formula, space group, case, functional, "closest beryllium–tellurium distance, charge state -1 [angstrom]", "Δr(Be) from the lattice site, q = -1 [angstrom]"
BiSbTe3, P2/m, "Be-for-Bi substitution, an ordered alloy", r2SCAN+rVV10, 2.40, 1.09